Simulation summary

Calculations on the recoil ejection of Ti from the surface of initially bare TiN(100), then modified (added O: 8.4 per nm²) (kick along the outward normal to the Ti atom, which has 1 Ti-N and 4 Ti-O bonds to the surface and lies 0.25 Å below the highest atom, 0.71 nm² cell at 0 K, one trajectory after a recoil of 19.31 eV) with r2SCAN molecular dynamics yield an atomic-sphere-projected spin magnetic moment of the titanium at 6.19 fs into the trajectory of 0.00 μ_B, an atomic-sphere-projected spin magnetic moment of the titanium at 12.76 fs into the trajectory of 0.83 μ_B, an atomic-sphere-projected spin magnetic moment of the titanium at 18.77 fs into the trajectory of 1.18 μ_B, an atomic-sphere-projected spin magnetic moment of the titanium at 27.25 fs into the trajectory of 1.73 μ_B, an atomic-sphere-projected spin magnetic moment of the titanium at 37.78 fs into the trajectory of 2.02 μ_B and an atomic-sphere-projected spin magnetic moment of the titanium at 48.25 fs into the trajectory of 2.14 μ_B.